Computed values

compound  symmetry  method  EFG V_zz (Ca) [×10²¹ V/m²]  electric field gradient asymmetry η at the calcium nucleus  abs(C_Q) for Ca [MHz]  maximum calcium nuclear quadrupole resonance (NQR) frequency [MHz]  EFG V_zz (Ag) [×10²¹ V/m²]  electric field gradient asymmetry η at the silver nucleus
CaAgIn6  Cmmm  r2SCAN meta-GGA  -0.64  0.84  0.630  0.125  5.98  0.29